First-principles data

We ran mBEEF on ScCu6O8 (Fm-3m) and found that its average DOS within approximately ±0.4 eV of the Fermi level is 0.426 states/eV per atom.
We ran rVV10 on Se_{Nb} in 2H-NbS2 (1-in-8 replacement) (remark: doubtful: the cells may differ in a second way, such as a distortion that only some of them made, so their differences needn't come from the stated change) and found that its average DOS within approximately ±0.4 eV of the Fermi level is 0.577 states/eV per atom.
We ran v2-sregTM on neutral In_{i} in trigonal Ir2InO6 (P-31m) (27 atoms per supercell) and found that its average DOS within approximately ±0.4 eV of the Fermi level is 0.481 states/eV per atom, its spin polarisation of the electronic states near the Fermi level is -12.98 %, its cell spin magnetic moment is 3.371 Bohr magnetons and its maximum local spin moment is 0.530 Bohr magnetons.
We ran HSE06 on FeRuPd6Ni4 (C2/m) and found that its average DOS within approximately ±0.4 eV of the Fermi level is 0.364 states/eV per atom, its spin polarisation of the electronic states near the Fermi level is -47.16 % and its maximum local spin moment is 3.704 Bohr magnetons.
When tetragonal YPtAu2 (I-4m2) is calculated with r2SCAN-L, the average DOS within approximately ±0.4 eV of the Fermi level is 0.352 states/eV per atom.
When neutral V_{Te} (site 2 of 4) in monoclinic TiMo3Te8 (Cm) (24 atoms per supercell) is calculated with rVV10, the average DOS within approximately ±0.4 eV of the Fermi level is 0.621 states/eV per atom.
We ran r2SCAN+rVV10 on MgZr12Al3 (P4/mmm) and found that its average DOS within approximately ±0.4 eV of the Fermi level is 0.840 states/eV per atom.
We ran v2-sregTM on Au_{Pd} (site 3 of 4) in tetragonal HfPd9Zn2 (P4/mmm) (1-in-18 replacement) and found that its average DOS within approximately ±0.4 eV of the Fermi level is 0.736 states/eV per atom.
We ran r2SCAN on Sr8Cu7Pd (Amm2) (close pair) and found that its average DOS within approximately ±0.4 eV of the Fermi level is 0.566 states/eV per atom.
We ran PBEsol on InCoF6 (R-3) and found that its average DOS within approximately ±0.4 eV of the Fermi level is 0.485 states/eV per atom, its spin polarisation of the electronic states near the Fermi level is -96.64 % and its maximum local spin moment is 3.087 Bohr magnetons.
We ran HSE06 on a neutral As-on-Sb antisite in Hf4Sb2AsP (P-3m1) (32-atom cell) (remark: doubtful) and found that its average DOS within approximately ±0.4 eV of the Fermi level is 0.206 states/eV per atom.
We ran HSE06 on La substituting for Y in YZnNiGe2 (I-4m2) (1 in 5) and found that its average DOS within approximately ±0.4 eV of the Fermi level is 0.195 states/eV per atom.